PBEsol+DMFT gives CuBa2B2O6 (R-3m, no. 166) a largest paramagnetic-state d-shell local moment at long times of 0.932 μB and a maximum short-time (τ = 0) d-shell moment of 0.968 μB.
PBEsol+DMFT predicts that ordered Mo0.25W0.75Se1.75Te0.25 (P3m1, no. 156) has a largest paramagnetic-state d-shell local moment at long times of 0.065 μB and a maximum short-time (τ = 0) d-shell moment of 1.765 μB.